With DFT (r2SCAN), we obtain for Si on C's site near the interface of nitrided SiO2 on the polar faces of 4H-SiC (0.4 Å into the 4H-SiC from interface 2, the C face, (000-1), of 4H-SiC against nitrided SiO2, at a site bonded to 1 O + 3 Si) (remark: one site in one model; includes a wider rearrangement of the stack; not converged with the cell's size; the same calculation in HSE06 missed its lab check) an effective correlation energy U_eff at charge state +1 of 0.67 eV.
With HISS, we obtain for Ga-on-As substitution close to the Al2O3/In0.5Ga0.5As(001) interface, In0.5Ga0.5As cation-terminated (in In0.5Ga0.5As, 7.9 Å from Al2O3/In0.5Ga0.5As interface 2, lower cation-terminated In0.5Ga0.5As(001) face, site coordinated by 2 Ga and 2 In) (remark: one site in one model; the same calculation in HSE06 missed its lab check) an effective correlation energy U_eff at charge state 0 of 0.48 eV and an effective correlation energy U_eff at charge state -1 of 0.41 eV.
With HISS, we obtain for a phosphorus vacancy near the interface of Al2O3 with the In-terminated (001) surface of InP (2.0 Å into the InP from interface 1, the upper cation-terminated (001) face of InP against Al2O3, site bonded to 4 In) (remark: one site in one model; includes a wider rearrangement of the stack; the same calculation in HSE06 missed its lab check) an effective correlation energy U_eff at charge state +2 of -1.19 eV.
Calculations on Hf-site Zn near the a-HfO2/a-In3GaZn2O8 interface (at a depth of 1.7 Å in amorphous HfO2 from interface 2, 6-fold coordinated by O) with DFT (r2SCAN) (remark: one site in one model; involves a charge at which the stack's own anions bond to each other; not converged with the cell's size; the same calculation in HSE06 missed its lab check) yield an effective correlation energy U_eff at charge state -1 of -0.33 eV.
With DFT (r2SCAN), we obtain for a Si vacancy near the interface of pseudomorphic Si on Si0.75Ge0.25(001) (2.1 Å into the Si0.75Ge0.25 from interface 1, site bonded to 4 Si) (remark: one site in one model; a nearby site is lower; a lower state of another sort isn't counted; the same calculation in HSE06 missed its lab check) an effective correlation energy U_eff at charge state +1 of 0.15 eV, an effective correlation energy U_eff at charge state 0 of 0.37 eV and an effective correlation energy U_eff at charge state -1 of 0.10 eV.
With DFT (r2SCAN), we obtain for a vacancy on an O site near the interface of nitrided SiO2 with Si(001) (depth 0.9 Å in Si (interface 1), site coordinated by 2 Si) (remark: one site in one model; the same calculation in HSE06 missed its lab check) an effective correlation energy U_eff at charge state -1 of -1.40 eV.
Calculations on interstitial gallium near the interface between amorphous SiO2 and amorphous InGaZnO4 in model 2 (host a-SiO2, depth from interface 2: 2.3 Å, bonded neighbors: 5 O at q = +3, 1 O at q = +1) with TASK (remark: one site in one model; not converged with the cell's size; an unsure charge correction; its depth differs with its charge; the same calculation in HSE06 missed its lab check) yield an effective correlation energy U_eff at charge state +2 of -1.56 eV.
Calculations on a near-interface W vacancy in the amorphous HfO2/monolayer WSe2 stack (3.2 Å deep in single-layer WSe2 (interface 1), Se-coordinated site, CN = 6) with TASK (remark: one site in one model; the carrier is trapped on other atoms nearby; the defect moves or rebonds away from this site; not converged with the cell's size; the same calculation in HSE06 missed its lab check) yield an effective correlation energy U_eff at charge state +2 of 0.46 eV.
With DFT (r2SCAN), we obtain for interstitial hydrogen near the interface between amorphous La2O3 and the underlying amorphous SiO2 (4.0 Å from interface 1 in a-La2O3, bonded to 1 O for q = +2 and to 2 La for q = -1) (remark: one site in one model; the H stays a proton, with its electrons on the stack's own atoms; a charge may be bound only by the small cell; its depth differs with its charge; the same calculation in HSE06 missed its lab check) an effective correlation energy U_eff at charge state 0 of -1.78 eV.
Calculations on an Al vacancy near the interface of pseudomorphic Al0.25Ga0.75N on GaN(0001) (4.2 Å into the Al0.25Ga0.75N from interface 1, the Ga face, (0001), of GaN against Al0.25Ga0.75N, at a site bonded to 4 N) with HISS (remark: one site in one model; a broken-symmetry spin state; the same calculation in HSE06 missed its lab check) yield an effective correlation energy U_eff at charge state 0 of 0.23 eV.
Calculations on interstitial oxygen near the interface between amorphous HfO2 and the underlying amorphous InGa3Zn2O8 (0.1 Å past interface 2 into the amorphous HfO2, for q = +2 bound to 1 In + 2 O, for q = -2 bound to 2 Ga + 1 In + 1 Zn) with TASK (remark: one site in one model; the defect moves or rebonds away from this site; the same calculation in HSE06 missed its lab check) yield an effective correlation energy U_eff at charge state -1 of -1.19 eV.
With HISS, we obtain for an As vacancy near the interface of pseudomorphic In0.5Ga0.5As on InP(001) (depth in In0.5Ga0.5As = 0.8 Å relative to interface 1, first-shell neighbours 1×Ga, 3×In) (remark: one site in one model; the same calculation in HSE06 missed its lab check) an effective correlation energy U_eff at charge state +2 of -0.40 eV, an effective correlation energy U_eff at charge state +1 of 1.13 eV and an effective correlation energy U_eff at charge state 0 of 0.00 eV.
With HISS, we obtain for interstitial oxygen near the interface between amorphous Al2O3 and the underlying amorphous InGaZnO4 (1.5 Å into the amorphous InGaZnO4 from interface 2, bonded to 1 In + 2 O at charge +2, bonded to 1 Al + 1 Ga + 1 In + 1 Zn at charge -2) (remark: one site in one model; its depth differs with its charge; the same calculation in HSE06 missed its lab check) an effective correlation energy U_eff at charge state 0 of 0.48 eV.
With TASK, we obtain for Hf-site Mg near the a-HfO2/a-InGaZn4O7 interface (at a depth of 0.7 Å in amorphous HfO2 from interface 1, 5-fold coordinated by O) (remark: one site in one model; involves a charge at which the stack's own anions bond to each other; not converged with the cell's size; the same calculation in HSE06 missed its lab check) an effective correlation energy U_eff at charge state +1 of -0.43 eV and an effective correlation energy U_eff at charge state -1 of -0.14 eV.
With DFT (r2SCAN), we obtain for an Al vacancy near the interface of pseudomorphic Al0.5Ga0.5N on GaN(0001) (1.6 Å deep on the Al0.5Ga0.5N side of interface 1 with Ga-polar (0001) GaN, 4 N neighbours) (remark: one site in one model; the defect moves or rebonds away from this site; a broken-symmetry spin state; the same calculation in HSE06 missed its lab check) an effective correlation energy U_eff at charge state +2 of -0.49 eV and an effective correlation energy U_eff at charge state +1 of 0.08 eV.
Calculations on interstitial O near the interface of HfO2/SiO2 on Si(110) (1.1 Å into the amorphous SiO2 from interface 1, the upper (110) face of Si against SiO2, bonded to 2 Si at charge 0, bonded to 2 Si at charge -2) with TASK (remark: one site in one model; its rebonding leaves an atom further out short of a bond; the defect moves or rebonds away from this site; the same calculation in HSE06 missed its lab check) yield an effective correlation energy U_eff at charge state -1 of -4.56 eV.
With hybrid DFT (HSE06), we obtain for nitrogen vacancy near the interface of silicon (001) with Si2N2O (at a depth of 4.3 Å in amorphous Si2N2O from interface 1, 3-fold coordinated by Si) (remark: one site in one model; this method missed its lab check) an effective correlation energy U_eff at charge state 0 of 0.74 eV.
With hybrid DFT (HSE06), we obtain for O interstitial near the o-Hf0.5Zr0.5O2(100)/a-SiO2 interface (host a-SiO2, depth from interface 1: 4.8 Å, bonded neighbors: 2 Si at q = 0, 2 Si at q = -2) (remark: one site in one model; the defect moves or rebonds away from this site; its depth differs with its charge; this method missed its lab check) an effective correlation energy U_eff at charge state -1 of -0.27 eV.
With TASK, we obtain for interstitial O near the interface of amorphous HfO2 on amorphous InGaZnO4 (5.5 Å into the amorphous HfO2 from interface 2, bonded to 2 Hf + 1 O at charge +2, bonded to 3 Hf at charge -2) (remark: one site in one model; the defect moves or rebonds away from this site; its depth differs with its charge; the same calculation in HSE06 missed its lab check) an effective correlation energy U_eff at charge state +1 of -0.25 eV and an effective correlation energy U_eff at charge state 0 of 1.28 eV.
Calculations on a near-interface Si vacancy, SiO2 on relaxed (001) Si0.75Ge0.25 (depth in Si0.75Ge0.25 = 3.8 Å relative to interface 1, first-shell neighbours 1×Ge, 3×Si) with hybrid DFT (HSE06) (remark: one site in one model; includes a wider rearrangement of the stack; the carrier is trapped on other atoms nearby; its rebonding leaves an atom further out short of a bond; the defect moves or rebonds away from this site; not converged with the cell's size; this method missed its lab check) yield an effective correlation energy U_eff at charge state -1 of -0.18 eV.
With DFT (r2SCAN), we obtain for an O vacancy near the interface of HfO2 on Ga-terminated GaAs(001) (0.4 Å into the amorphous HfO2 from interface 2, the lower cation-terminated (001) face of GaAs against HfO2, at a site bonded to 2 Ga + 1 Hf) (remark: one site in one model; the same calculation in HSE06 missed its lab check) an effective correlation energy U_eff at charge state 0 of 1.88 eV and an effective correlation energy U_eff at charge state -1 of -0.08 eV.
Calculations on an N vacancy near the interface of Si3N4 on GaN(1-100) (4.4 Å into the GaN from interface 2, at a site bonded to 4 Ga) with HISS (remark: one site in one model; the same calculation in HSE06 missed its lab check) yield an effective correlation energy U_eff at charge state 0 of 0.08 eV.
With HSE06 (relaxed in HSE06), we obtain for amorphous indium gallium zinc oxide (In:Ga:Zn = 10:1:1 in atomic ratio) with interstitial oxygen (at the position where it settles into a peroxide moiety at charge 0, one O bridging In atoms at 2.17 and 2.21 Å, the other bridging In atoms at 2.16 and 2.24 Å) (remark: a learned potential made the glass; not checked against measurements, and a related check on crystals missed; one site in one model; includes a lasting rearrangement of the glass) a correlation energy U including structural relaxation of -1.14 eV.
Calculations on an O vacancy near the interface of amorphous Al2O3 on bixbyite In2O3(001) (at a depth of 3.0 Å in amorphous Al2O3 from interface 1, 3-fold coordinated by Al) with HISS (remark: one site in one model; not converged with the cell's size; a lower structure may be missing; the same calculation in HSE06 missed its lab check) yield an effective correlation energy U_eff at charge state +1 of -2.80 eV.